Computed values

Calculations on a C atom (in a molecule with no bond to the surface; bonded to 3 H and C; one of 2 alike) of intact adsorbed iPrOH on α-cristobalite SiO2(101) slab with single (Q3) silanols at a coverage of 4.9 nm⁻² (θ = 0.61 nm⁻²) with PBEsol ΔSCF on r²SCAN+rVV10 geometries (remark: its lab check passed, but had no case like this) yield a core-level C 1s binding energy (from the vacuum level of the adsorbate-free surface, calibrated to one measured line) of 290.70 eV.
Calculations on substitutional Zr on the Ga site in indium gallium zinc oxide (space group P2/m, monoclinic) (cations ordered, energetically most favourable configuration at each charge) with HSE06 (remark: not checked against measurements) yield a lowest principal value of the elastic dipole (positive if it expands the crystal) (charge +1, Fermi level at the valence band top) of 8.4 eV, a middle principal value of the elastic dipole (positive if it expands the crystal) (charge +1, Fermi level at the valence band top) of 8.5 eV and a highest principal value of the elastic dipole (positive if it expands the crystal) (charge +1, Fermi level at the valence band top) of 16.7 eV.
With transition-state theory on r²SCAN+rVV10, we obtain for the reaction O-H* + MoCl5 → O-MoCl4* + HCl at a full inhibitor layer of bis(dimethylamino)dimethylsilane (bound by SiMe2(NMe2)2 + H* → SiC4H12N* + C2H7N; 2.0 per nm²), less one molecule per cell, on amorphous TiO2 with 4.1×10¹⁴ OH/cm² (10 Pa gas pressure, 1.46 nm² cell) (remark: not checked against measurements; one patch of a glass that a learned potential made; with estimated vibrations) a log10 of the net rate per site in s⁻¹, ignoring competing reactions (250 °C) of 2.9, a log10 of the net rate per site in s⁻¹, ignoring competing reactions (400 °C) of 3.0 and a log10 of the net rate per site in s⁻¹, ignoring competing reactions (550 °C) of 2.4.
With optB88-vdW//r²SCAN+rVV10, we obtain for the reaction HexSH → C6H13S* + H* (by C-H scission; HexSH = hexanethiol) on bare Ru(0001) surface (1.01 nm² supercell) (remark: r2SCAN+rVV10 missed its lab check on barriers; a lower path may exist) an activation barrier (from the adsorbed state) of 0.76 eV and a transition-state energy (relative to the separated reactants) of -1.19 eV.
With r²SCAN + Boltzmann transport, we obtain for 4H-metallic silver (space group P6_3/mmc, hexagonal) a phonon-limited resistivity at 373 K (along a) of 2.47 μΩ cm, a phonon-limited resistivity at 373 K (along c) of 2.38 μΩ cm and a phonon-limited resistivity at 373 K (averaged over directions) of 2.44 μΩ cm.
Calculations on thermal ALD of Rh on Rh(111) from Rh(hfac)(CO)2, then NH3 (doses: 10 Pa for 2 s then 100 Pa for 10 s, with 5 s purges, hfac: hexafluoroacetylacetonate) with a mean-field microkinetic model on rev-vdW-DF2 (worse than guessing on published processes) (remark: this model missed its lab check; the model has no sink for the precursor's carbon, so any that stays limits growth; no sign that the precursor is stable; the precursor may go on decomposing, so the real window may end far lower; the film may be impure) yield a highest temperature of the ALD window (scanned from 50 to 400 °C) of 400 °C.
Calculations on an O atom (in Cl2HMoO2; bonded to Mo, and to Si and Ge of the surface) of reacted MoO2Cl2 (split into Cl2MoO (on Ge and H) and O (on Ge and Si)) on Si0.5Ge0.5(100) with Si–OH and Ge–H on every dimer, alternating sides along the dimer row (θ = 0.82 nm⁻²) with PBEsol ΔSCF on r²SCAN+rVV10 geometries (remark: its lab check passed, but had no case like this; one random arrangement of the alloy; other products may be lower) yield a core-level O 1s binding energy (from the vacuum level of the adsorbate-free surface, calibrated to one measured line) of 535.80 eV.
Calculations on Mn substituting for Al at the Σ3 (112)[1-10] symmetric tilt grain boundary in CsCl-type RuAl (2.29 solute atoms/nm²) with PBEsol + Landauer transport (remark: the same calculation in r2SCAN missed its lab check on pure metals' clean boundaries; what a magnetic solute adds depends strongly on the functional; the functionals differ on the solute's moment; may not be converged) yield a specific resistance added to the clean boundary's of 0.29 fΩ m², a specific resistance of 0.912 fΩ m², a mean electron reflection probability of 55.5 % and a Landauer conductance per area of 0.6087 ×10¹⁵ S/m².
With r²SCAN + T-matrix and Boltzmann transport, we obtain for substitutional Nb on the In site in ZB indium monophosphide (charge state 0, 2 unpaired spins) (remark: this method missed its lab check; leaves out scattering by the defect's spin or reorientation) a lattice thermal conductivity at 300 K (1e17 defects/cm³) of 64.2 W/(m K), a lattice thermal conductivity at 300 K (1e18 defects/cm³) of 63.7 W/(m K), a lattice thermal conductivity at 300 K (1e19 defects/cm³) of 59.3 W/(m K), a lattice thermal conductivity at 300 K (1e20 defects/cm³) of 39.9 W/(m K) and a lattice thermal conductivity at 300 K (1e21 defects/cm³) of 18.1 W/(m K).
With HSE06 on r²SCAN geometries, we obtain for an O atom (bonded to 1 In and 2 Ga; 1.97 Å from the defect) at interstitial H (charge -1; as a hydroxyl; nearest metals Zn at 2.5 Å, Zn at 2.6 Å, Ga at 2.7 Å, In at 2.8 Å and Ga at 3.0 Å) in In-Ga-Zn oxide (amorphous, 2:1:1 metal atomic ratio) (remark: such values missed their lab check; a learned potential made the glass; the structure isn't a minimum in HSE06; metals trap two of the electrons, and in HSE06 such forms are almost never as stable as charge +1; includes a lasting rearrangement of the glass) a quadrupole coupling C_Q of ¹⁷O of 4.53 MHz.
With HSE06, we obtain for diffusion of interstitial C in hafnon (hafnium(IV) silicate) (path: the lowest for long-range travel along one line, charge -2) (remark: a rival form or path lies close; not checked against measurements) a migration volume (positive if pressure raises the barrier) of -8.0 Å³, a slope of the migration barrier with tensile biaxial strain in the (001) plane of 268 meV/%, a slope of the migration barrier with tensile strain under uniaxial stress along [100] (minimum over orientations) of 62 meV/% and a slope of the migration barrier with tensile strain under uniaxial stress along [100] (maximum over orientations) of 193 meV/%.
Calculations on heavily doped SiGe (F-43m) with 3.7% substitution of Ge by Ga ([Ga] = 8.7×10²⁰ cm⁻³) (ordered alloy, neutral dopants in a periodic supercell, undoped r2SCAN lattice parameters, without SOC) with HSE06 on r²SCAN geometries (remark: not checked against measurements) yield an energy of the conduction valley at L relative to the band edge (undoped host) of 0.430 eV and a change on doping in the energy of the conduction valley at L relative to the band edge of 0.008 eV.
Calculations on substitutional F on the O site complexed with the Ga vacancy in beta-gallium sesquioxide (space group C2/m, monoclinic) (charge-state-specific ground-state geometry) with r2SCAN (remark: the supercell may bias an open shell's anisotropy; not checked against measurements) yield a lowest principal value of the elastic dipole (positive if it expands the crystal) (charge -1, Fermi level at the valence band top) of -12.5 eV, a middle principal value of the elastic dipole (positive if it expands the crystal) (charge -1, Fermi level at the valence band top) of -4.0 eV and a highest principal value of the elastic dipole (positive if it expands the crystal) (charge -1, Fermi level at the valence band top) of 3.4 eV.
With ωB97M-V//ωB97X-D3(BJ), we obtain for the gas-phase dissociative ionization e⁻ + AlMe2Br → AlMe2⁺ + Br + 2 e⁻ (remark: not checked against measurements) a thermochemical threshold energy at 0 K of 10.59 eV.
Calculations on wurtzite AlN co-doped with Mg (16.7% of cation sites) and Si (16.7% of cation sites) (zero external stress, random alloy modelled by one Al32Mg8Si8N48 SQS, no domain walls) with PBEsol (remark: the same calculation in r2SCAN+rVV10 missed its lab check) yield a piezoelectric constant d33 of 6.5 pm/V, a piezoelectric constant d31 of -2.7 pm/V, a piezoelectric constant d15 of -3.3 pm/V and a piezoelectric constant d33,f of a clamped film (along c) of 4.72 pm/V.
With r²SCAN+rVV10, we obtain for a freestanding (112)-oriented tetragonal HfO2 (P42/nmc) thin film with a thickness of 6 cation layers (indices based on a 3.6 × 3.6 × 5.2 Å unit cell, bare surfaces, symmetry preserved) (remark: not checked against measurements; keeps its phase only while its symmetry is held) a mean bond length of O bound to 3 cations (at the surface) of 2.16 Å and a mean Bader charge of O bound to 3 cations (at the surface) of -1.31 e.
Calculations on N(CH3)3 adsorbed on Co(0001) (surface cell area 0.85 nm²) with optB88-vdW//rev-vdW-DF2 (remark: not checked against measurements) yield a mean adsorption energy per adsorbate (negative if bound) (1.2 per nm²) of -1.09 eV and a mean adsorption energy per adsorbate (negative if bound) (2.4 per nm²) of -0.90 eV.
With optB86b-vdW, we obtain for a Janus H-WSTe monolayer (Te-W-S, S facing up) on a single MoSe2 layer in AbA BaB registry (bottom-up stacking notation, uppercase anions, strained into a commensurate 1×1 cell) (remark: not checked against measurements) a valence band maximum relative to the vacuum above of -5.960 eV and a conduction band minimum relative to the vacuum above of -5.308 eV.
With B3LYP-D4/C-PCM, we obtain for Ge-Ge bond cleavage in Ge(GeH3)3-GeH3 (a cluster model of germanium) by HF2⁻ in aqueous solution (3 more waters included explicitly, 1 mol dm⁻³ etchant, proceeds directly with no adduct) (remark: this method missed its lab check; ωB97M-V's barriers for Ge and SiGe are far above those from measured etch rates) a Gibbs energy rise at 25 °C (between the two points that set ωB97M-V's barrier) of 177.3 kJ/mol.
With DLPNO-CCSD(T)/CBS//B3LYP-D4 plus ωB97M-V/SMD solvation, we obtain for the aqueous cleavage of the B-O bond of [B(OH)2F-OSiH3]⁻ (a cluster model of borosilicate glass) by acid hydrolysis with H3O⁺ (3 additional explicit water molecules, 1 M etchant, dissociative pathway) (remark: this method missed its lab check) a Gibbs energy barrier at 25 °C (largest rise from the reactants or any minimum reached first) of 34.1 kJ/mol and a log10 of the Eyring rate per bond in s⁻¹ (25 °C, 1 mol/L of etchant) of 6.8.
With r²SCAN+rVV10 + SOC, we obtain for Nb_Mo–V_S complex in free-standing monolayer 2H-MoS2 (remark: such values missed their lab check) a transition level above valence band (+1/0) of -0.30 eV, a transition level below conduction band (+1/0) of 2.03 eV, a transition level relative to the vacuum level (+1/0) of -6.42 eV, a transition level above valence band (0/-1) of 0.63 eV, a transition level below conduction band (0/-1) of 1.10 eV and a transition level relative to the vacuum level (0/-1) of -5.50 eV.
Calculations on Sn⁻ production from gas-phase SnO by electron attachment with O atom loss with CCSD(T)//ωB97X-D3(BJ) (remark: not checked against measurements) yield a thermochemical threshold energy at 0 K of 4.24 eV.
With r²SCAN+rVV10 with HSE06 band edges, we obtain for substitutional Se on the S site in tungstenite (tungsten(IV) sulfide) (space group P6_3/mmc, hexagonal) (Δμ_i = 0 for all elements, relative to the elemental phases) (remark: not checked against measurements) a formation energy with Fermi level in mid gap of 0.47 eV and a most stable charge with Fermi level in mid gap of 0.00 e.
Calculations on the reaction C2H4* → 2 CH2* on Al/Co-terminated CoAl(110) with r²SCAN+rVV10//rev-vdW-DF2 (remark: not checked against measurements; the slab's lower magnetic state isn't used) yield a reaction energy (each species adsorbed separately) of 0.45 eV.
Calculations on o-ZrO2 (Pca2₁, polar) (σ_ij = 0 for all components) with r²SCAN+rVV10 yield a lattice constant a of 5.271 Å, a lattice constant b of 5.061 Å and a lattice constant c of 5.083 Å.
Calculations on wurtzite ZnO with 33.3% Mg on the cation sublattice (film orientation (0001), -2% biaxial strain, single quasi-random Zn32Mg16O48 supercell, mono-domain) with r²SCAN+rVV10 (remark: not checked against measurements) yield an elastic constant C11 of 214 GPa, an elastic constant C12 of 132 GPa, an elastic constant C13 of 116 GPa, an elastic constant C33 of 243 GPa and an elastic constant C44 of 36 GPa.
Calculations on the gas-phase electron-impact dissociative ionization SF4Br + e⁻ → Br⁺ + SF4 + 2e⁻ with B2GP-PLYP-D3(BJ)//ωB97X-D3(BJ) (remark: not checked against measurements; a species has a lower, rearranged form; the neutral has a lower form) yield a thermochemical threshold energy at 0 K of 10.89 eV.
Calculations on the reaction N-SiH2Cl* + NH2 → N-SiHCl* + NH3 (hydrogen abstraction by a radical; following N-H* + SiH2Cl2 → N-SiH2Cl* + HCl; the grafted Si is bonded to one NH of the surface) on (0001)-oriented beta-Si3N4 with surface concentrations of 6.0 NH2/nm2 and 6.0 NH/nm2 (1.50 nm² supercell) with transition-state theory on HSE06-D3(BJ)//r²SCAN+rVV10 (remark: not checked against measurements) yield a log10 of the rate of crossing the barrier in s⁻¹ (from the gas at 1 Torr, per free site, 100 °C) of 4.3, a log10 of the rate of crossing the barrier in s⁻¹ (from the gas at 1 Torr, per free site, 200 °C) of 4.1, a log10 of the rate of crossing the barrier in s⁻¹ (from the gas at 1 Torr, per free site, 300 °C) of 4.0, a log10 of the rate of crossing the barrier in s⁻¹ (from the gas at 1 Torr, per free site, 400 °C) of 3.9, a log10 of the rate constant of crossing the barrier in s⁻¹ (from the adsorbed state, 100 °C) of 10.9 and a log10 of the rate constant of crossing the barrier in s⁻¹ (from the adsorbed state, 200 °C) of 11.1.
With RPBE//r²SCAN+rVV10, we obtain for the reaction HBr(g) → HBr(surface, split or whole) on initially bare wurtzite ZnO(10-10), after adsorbing 8.9 HBr per nm² (1.34 nm² cell) (remark: not checked against measurements; a rebuilt layer, which a real surface needn't reach) a mean reaction energy (from zero up to this coverage) of -1.42 eV and a mean reaction energy (from 6.0 per nm² up to this coverage) of -1.20 eV.
With LAK, we obtain for interstitial F in a TiN(001)/m-HfO2(010)/TiN(001) stack (embedded 2.3 Å in the electrode at interface 1, 9.4×10¹³ cm⁻²) (remark: one site in one model; the defect moves or rebonds away from this site; only its sign was checked against measurements) a shift of the electron barrier (positive if the effective work function rises) of -0.01 eV.
Calculations on the mean line of the regular Ge atoms inside the Ge in a stack of nitrided GeO2 on (001) germanium with HSE06 ΔSCF (remark: one small model of the interface) yield a difference of the Ge 2p binding energy from that of gaseous GeH4 (the solid's counted from the valence band maximum of Ge, and the gas's from the vacuum level) of -7.54 eV.
Calculations on an isolated 1.1 nm thick (100) slab of cobalt monosilicide (space group P2_13, cubic) (20-atomic-layer slab, both sides Co/Si-terminated and cleaved 0.87 Å above the next Co/Si plane, top side covered by an ordered O overlayer (5.2 atoms nm⁻²), at 300 K, current parallel to the more conductive in-plane <100> axis, atomic-sphere projection) with r2SCAN (remark: magnetic here, unlike the bulk, perhaps spuriously) yield a share of the ballistic conductance (on the adsorbed O) of 1.1 %, a share of the ballistic conductance (layer 1 from the top, Co) of 4.3 %, a share of the ballistic conductance (layer 2 from the top, Si) of 0.3 %, a share of the ballistic conductance (layer 3 from the top, Si) of 0.9 %, a share of the ballistic conductance (layer 4 from the top, Co) of 6.6 % and a share of the ballistic conductance (layer 5 from the top, Co) of 5.0 %.